Computed values

hafnium niobium aluminum carbide (Hf3NbAl2C2) in P3m1, V_Hf (q = 0) defect (site 3 of 3), supercell of 32 atoms; DFT-PBEsol; electronic DOS in a window of about ±0.4 eV centered on the Fermi energy: 0.517 states/eV per atom
HfTaSe2Te2 in Cm, Cr_Ta defect, 25% Cr doping; r²SCAN+rVV10; electronic DOS in a window of about ±0.4 eV centered on the Fermi energy: 0.346 states/eV per atom; spin polarization P close to the Fermi level: -4.89 %; M_tot per cell: 2.383 μB; maximum spin magnetic moment on a single atom: 3.054 μB
magnesium platinum arsenide (Mg2Pt5As2) in P4/mmm; DFT-PBEsol; electronic DOS in a window of about ±0.4 eV centered on the Fermi energy: 0.340 states/eV per atom; highest Γ-point phonon frequency of the simulation cell: 315.4 cm⁻¹
Nb14WMn intermetallic in P4/mmm; vdW-DF-cx; electronic DOS in a window of about ±0.4 eV centered on the Fermi energy: 1.227 states/eV per atom
fluorite-type nickel disilicide, Rh_Si defect, 1/32 substitution; DFT-HSE06; electronic DOS in a window of about ±0.4 eV centered on the Fermi energy: 0.188 states/eV per atom
Zr4PdAg in P4/mmm, neutral Pd vacancy, 24-atom cell; r²SCAN+SOC; electronic DOS in a window of about ±0.4 eV centered on the Fermi energy: 0.664 states/eV per atom
YRhPdIn in F-43m; r²SCAN+D3(BJ)-ATM+SOC; electronic DOS in a window of about ±0.4 eV centered on the Fermi energy: 0.597 states/eV per atom
lanthanum indium germanide (La3InGe) in Fmmm; HISS; electronic DOS in a window of about ±0.4 eV centered on the Fermi energy: 0.602 states/eV per atom
In3GaSb2Bi2 in C2; v2-sregTM; electronic DOS in a window of about ±0.4 eV centered on the Fermi energy: 0.064 states/eV per atom
ordered PdBiTe0.5Se0.5 in P21; SCAN; electronic DOS in a window of about ±0.4 eV centered on the Fermi energy: 0.410 states/eV per atom
strontium zinc gallium silicide (Sr2Zn3Ga4Si) in P-4m2, V_Ga (q = 0) defect (site 1 of 3), supercell of 30 atoms; DFT-PBEsol; electronic DOS in a window of about ±0.4 eV centered on the Fermi energy: 0.336 states/eV per atom
Sr2Pt4Zn3Al intermetallic in P-4m2, V_Zn (q = 0) defect (4-fold site), supercell of 40 atoms; WC; electronic DOS in a window of about ±0.4 eV centered on the Fermi energy: 0.333 states/eV per atom